Calculated properties

When a substitutional F impurity at the O site (FO) in corundum (Al2O3) (relaxed off-site F, interstitial–vacancy-like configuration, defect charge -1) is calculated with GGA-PBEsol, the distance from F to Al (the nearest Al among the neighbors of F and of its starting site) is 1.76 Å, the stretching force constant between F and Al (the nearest Al among the neighbors of F and of its starting site) is 12.0 eV/Å², the distance from F to Al (the 2nd nearest Al among the neighbors of F and of its starting site) is 1.96 Å, the stretching force constant between F and Al (the 2nd nearest Al among the neighbors of F and of its starting site) is 2.3 eV/Å², the distance from F to O (the nearest O among the neighbors of F and of its starting site) is 2.22 Å and the stretching force constant between F and O (the nearest O among the neighbors of F and of its starting site) is 7.8 eV/Å².